Computed values

- wurtzite AlN [P63mc], Sr on Al's site, charge 0, spin 1/2, about Cs symmetry, nucleus: Al with 4 N at 1.87 to 1.90 Å, 4.48 Å from the atom with the most spin, mean of 2 alike: HSE06 (remark: the isotropic part lacks core polarization) ²⁷Al Fermi contact coupling A_iso 4.00 MHz, ²⁷Al anisotropic hyperfine constant b (A∥ = a + 2b) 1.67 MHz